compound  case  theory  remark  result
self-trapped-hole peroxide center with net charge +2 in amorphous In-Ga mixed oxide ([In]:[Ga] = 2:1)  Fermi level at the conduction band minimum, against the perfect film  HSE06  a learned potential made the glass; not checked against measurements, and a related check on crystals missed  standard deviation over sites at the top of the valence band of the formation energy (charge +2) 0.24 eV
bare Mo(110) surface  reaction [CH2O]* + HfCl4 → Cl* + [CH2O]HfCl3* at a full inhibitor layer of trimethoxy(propyl)silane (bound by Si(nPr)(OMe)3 → SiC5H13O2* + CH2O* + ½ H2; 2.0 per nm²), 1.54 nm² surface unit cell, gas-phase pressure of 10 Pa  transition-state theory on r²SCAN+rVV10  not checked against measurements; with estimated vibrations  log10 of the prefactor of the reaction from the adsorbed state in s⁻¹ at 250 °C 12.5; log10 of the rate constant from the adsorbed state in s⁻¹ at 250 °C 4.5